First-principles data

formula  system  method  remark  harmonic frequency ω [cm⁻¹]  harmonic freq. (deuterated, H → D) [cm⁻¹]
α-cristobalite SiO2(101) with 4.9 single silanols per nm²  band of the Si-O stretch of O bonded to Hf and Si (mixed with the Hf-O stretch of O bonded to Hf and Si; one mode per cell) at the reacting site before the step O-HfCl3* + HCOOH → O-HfCl2(O2CH)* + HCl (earlier: HfCl4 binds at O-H and loses Cl as HCl), 1.6 nm² cell  r2SCAN+rVV10  such values missed their lab check in r2SCAN+rVV10  1031  1033